crystal & case & functional & remark & quadrupole coupling C_Q of ²H [MHz] & field-gradient asymmetry η \\
\hline
amorphous indium gallium zinc oxide with an atomic ratio of In:Ga:Zn = 3:2:1 & H atom (of a hydroxyl; nearest O at 1.019 and 1.58 Å; its O has Ga at 1.87 Å (which has 4 O), In at 2.07 Å (6 O)) at interstitial H (charge +1; as a hydroxyl; nearest metals Ga at 2.4 Å, In at 2.6 Å, In at 2.9 Å, In at 2.9 Å and In at 3.1 Å) & LAK on r²SCAN geometries & such values missed their lab check, which had only other elements; a learned potential made the glass; includes a lasting rearrangement of the glass & 0.149 & 0.13 \\
amorphous indium gallium zinc oxide with an atomic ratio of In:Ga:Zn = 10:1:1 & H atom (neighbours In at 1.89 Å (which has 4 O), In at 1.93 Å (5 O); nearest O at 2.55 and 2.57 Å; H at 2.07 Å) at an O vacancy holding two H (charge 0; as two H on metals; the missing O was bonded to 2 In, 1 Ga and 1 Zn; nearest metals Ga at 2.2 Å, Zn at 2.2 Å, In at 2.2 Å, In at 2.3 Å and In at 3.6 Å) & r2SCAN & such values missed their lab check, which had only other elements; a learned potential made the glass & 0.041 & 0.64 \\